Task: estimate the HSE06 on r²SCAN geometries result for an In atom (bonded to 5 O; 3.73 Å from the defect) at an O vacancy holding two H (charge 0; as two H on metals; the missing O was bonded to 1 In, 1 Ga and 1 Zn; nearest metals Ga at 1.9 Å, Zn at 2.3 Å, In at 2.5 Å, Ga at 2.8 Å and Ga at 3.1 Å) in amorphous InGaZnO4 (remark: such values missed their lab check, which had only other elements; a learned potential made the glass; includes a lasting rearrangement of the glass).
Answer: C_Q (e²qQ/h) of ¹¹⁵In 252 MHz